hydroxylated MgO(111), with 13.1 bridging OH per nm² by HSE06 ΔSCF on r2SCAN+rVV10 geometries (remark: its calibration, in a metal, may not carry over) → core-level Mg 2p3/2 binding energy (interior line, about 3 Å deep, from the vacuum level, calibrated to one measured line) 51.55 eV